We ran HSE06 on cerium-doped tetragonal-phase HfO2 (P42/nmc), doping level 9.38% of cation sites (zero stress, one Hf29Ce3O64 special quasirandom structure (SQS)) (remark: not checked against measurements) and found that its computed band gap (counting any defect levels) is 4.24 eV.